Computed values

Task: estimate the r2SCAN result for HfZr₂O₆ (Pnnm).
Answer: G 102 GPa and Young's modulus 264 GPa

Task: estimate the r2SCAN result for V₂SiO₅ (P1̄).
Answer: G 85 GPa and Young's modulus 217 GPa

Q: What does PBEsol give for CeCoGe (P4/nmm)?
A: The G is 24 GPa and the Young's modulus is 66 GPa.

Task: estimate the r2SCAN+rVV10 result for Sn₅Se₇ (C2/m).
Answer: G 18 GPa and Young's modulus 47 GPa

Task: estimate the r2SCAN+rVV10 result for Cu₃InO₆ (Cmmm).
Answer: G 76 GPa and Young's modulus 202 GPa

Task: estimate the r2SCAN+U result for Cs₄Fe₂O₅ (C2/c).
Answer: G 14 GPa and Young's modulus 36 GPa

Q: What does r2SCAN+rVV10 give for Bi₈Se₇ (P3̄m1)?
A: The G is 19 GPa and the Young's modulus is 48 GPa.

Task: estimate the r2SCAN+rVV10 result for Ti₃N (R3̄c).
Answer: G 89 GPa and Young's modulus 228 GPa

Q: What does r2SCAN give for Cr₂MoO₆ (P4₂/mnm)?
A: The G is 109 GPa and the Young's modulus is 282 GPa.

Task: estimate the PBEsol result for In₂Bi (P6₃/mmc).
Answer: G 9 GPa and Young's modulus 25 GPa

Task: estimate the r2SCAN+rVV10 result for Ca₃Hg₂ (P4/mbm).
Answer: G 12 GPa and Young's modulus 32 GPa

Task: estimate the r2SCAN result for Rb₂LiPO₄ (Cmc2₁).
Answer: G 15 GPa and Young's modulus 41 GPa

Q: What does r2SCAN+rVV10 give for ordered MgSe₀.₂S₀.₈ (I4/mmm)?
A: The G is 56 GPa and the Young's modulus is 136 GPa.

Q: What does r2SCAN give for OsGe (P213)?
A: The G is 72 GPa and the Young's modulus is 193 GPa.

Q: What does r2SCAN+U give for 2H-BaMnO₃ (P6₃/mmc)?
A: The G is 26 GPa and the Young's modulus is 72 GPa.

Q: What does r2SCAN+D4 give for TbBi₂O₄Br (P4/mmm)?
A: The G is 44 GPa and the Young's modulus is 111 GPa.

Q: What does r2SCAN+D4 give for IO₃ (P1̄)?
A: The G is 20 GPa and the Young's modulus is 53 GPa.

Task: estimate the r2SCAN result for Ta₂CoB₂ (P4/mbm).
Answer: G 184 GPa and Young's modulus 452 GPa

Q: What does r2SCAN give for Sr₃Ag₈ (Immm)?
A: The G is 14 GPa and the Young's modulus is 39 GPa.

Q: What does r2SCAN give for AgTa₃O₈ (P2₁/c)?
A: The G is 53 GPa and the Young's modulus is 142 GPa.

Task: estimate the r2SCAN result for Ho₆Cu₂Al (Immm).
Answer: G 28 GPa and Young's modulus 73 GPa

Q: What does r2SCAN give for Sc₂CuAl₃ (P6₃/mmc)?
A: The G is 75 GPa and the Young's modulus is 181 GPa.

Q: What does r2SCAN+rVV10 give for AgIrS₂ (P2₁/m)?
A: The G is 28 GPa and the Young's modulus is 76 GPa.

Task: estimate the r2SCAN result for trirutile Ta₂VO₆.
Answer: G 95 GPa and Young's modulus 247 GPa